Crystal  Functional  Length of the reacting Ti–C bond in the first reactant [Å]  Mayer bond order (MBO) of the reactive Ti–C bond in the first reactant  Hirshfeld atomic charge on titanium in reactant 1 [e]  Length of the reacting H–N bond in the second reactant [Å]  Second-reactant Mayer bond order for the H–N bond that undergoes reaction
gas-phase protolysis Ti(CH3)(NH2)Cp2 + NH3 → Ti(NH2)2Cp2 + CH4  ωB97X-D3(BJ)  2.17  1.09  0.34  1.01  1.00